First-principles data

Sn2CuPd (11-20) surface (P-3m1, trigonal), 8.2 Å slab / N12 / density of electronic states g(E) within roughly 0.2 eV on either side of the Fermi level 0.501 states/eV per atom
IrCoFeTi3 (I4/mmm, tetragonal) / r²SCAN / density of electronic states g(E) within roughly 0.4 eV on either side of the Fermi level 0.532 states/eV per atom / near-EF spin polarization 47.92 % / highest spin magnetic moment among all atomic sites 1.582 μB